First-principles data

At the r2SCANh level, Sr16AlGe7O32 (P1) (remark: the magnetic order is undecided) shows a net spin moment of 0.02 μB/atom. At the r2SCAN meta-GGA level, triclinic La₂MnN₃ (P1) shows an atomic volume of 15.3 A^3/atom. According to r2SCAN+rVV10, the point defect V(Fe)⁰ in orthorhombic ErFeRu (Imma) (remark: 4f moments left out) has a net moment change per monovacancy (ΔM_vac) of -3.61 μ_B. At the r2SCAN meta-GGA level, the (201) face of monoclinic BiCu₁₆Al₁₅Se₁₆S₁₆ (C2) shows an E_surf of 0.50 J/m^2. According to DD-RSH-CAM with spin-orbit coupling, tetragonal MgCdZn₂Te₄ (I4̄2m) has a calculated electronic band gap of 2.44 eV. At the r2SCAN meta-GGA level, alpha-NaFeO2-type SrHfN2 (R-3m) shows a compression modulus of 168 GPa. At the r2SCAN meta-GGA level, the (001) face of triclinic Ge₁₅TcTe₈Se₈ (P1) (remark: may be polar) shows an E_surf of 0.26 J/m^2. At the r2SCAN meta-GGA level, monoclinic Ca₂Zn₃Ga (Cm) shows an atomic volume of 20.7 A^3/atom. According to r2SCAN+rVV10, Ti2Ge (P63/mmc) has a shear modulus μ of 86 GPa and a Young's modulus of 213 GPa. At the r2SCAN meta-GGA level, monoclinic RbAg₃Sb₂ (C2/m) shows an atomic volume of 26.8 A^3/atom. At the r2SCAN meta-GGA level, tetragonal SrMn₂As₂ (I4/mmm) shows an atomic volume of 21.8 A^3/atom. At the the study of adsorption in HSE06 (starting from r2SCAN+rVV10's structures) level, the (101̄0) face of hexagonal BaCu₂Al₃ (P6/mmm) shows a hybrid-DFT (HSE06) adsorption energy for *H of -0.52 eV. According to rVV10, hexagonal Ni₂SbTe₂ (P6₃/mmc) has an enthalpy of formation of -0.19 eV per atom. According to r2SCAN meta-GGA, orthorhombic In₄As₃P (Pmm2) has an enthalpy of formation of -0.38 eV per atom. At the r2SCAN+rVV10 level, tetragonal Hg₂SnGeAs₄ (I4̄) shows a ρ of 6.98 g/cm^3, an E_compound − E_competing phases of 38 meV per atom, a cohesive energy of 2.67 eV per atom and a DOS at EF of 0.00 per eV per atom. At the r2SCAN meta-GGA level, the (100) face of orthorhombic FeIrO₄ (Cmmm) shows a WF of 6.64 eV. At the r2SCAN meta-GGA level, Zr8NbV15O56 (R3) shows a ρ of 2.90 g/cm^3, an E_compound − E_competing phases of 8 meV per atom and a cohesive energy of 6.41 eV per atom. According to r2SCAN meta-GGA, the (100) surface of ZrNbTe4 (C2/m) has a H₂O adsorption energy ΔE_ads in the molecular state from r2SCAN of -0.09 eV. According to r2SCAN meta-GGA, Ta11MoSi24 (C2) has a ρ of 8.89 g/cm^3, an E_compound − E_competing phases of 7 meV per atom, a cohesive energy of 6.15 eV per atom and a DOS at EF of 0.34 per eV per atom. At the r2SCAN meta-GGA level, triclinic CoPd₁₅Se₃₂ (P1̄) shows a ρ of 6.94 g/cm^3, an E_compound − E_competing phases of 17 meV per atom and a cohesive energy of 3.37 eV per atom. At the r2SCAN meta-GGA level, cubic Zr₇TaC₈ (Fm3̄m) shows an enthalpy of formation of -0.98 eV per atom. According to r2SCAN meta-GGA, trigonal GeSi₇O₁₆ (P3₁21) has an electronic part of the relative permittivity at the r²SCAN level of 2.39. At the r2SCAN meta-GGA level, orthorhombic Na₂SiN₂ (Ibam) shows a ρ of 2.74 g/cm^3, an E_compound − E_competing phases of -27 meV per atom and a cohesive energy of 4.06 eV per atom. At the r2SCAN+U level, inverse trirutile Cr₂WO₆ shows a compression modulus of 233 GPa.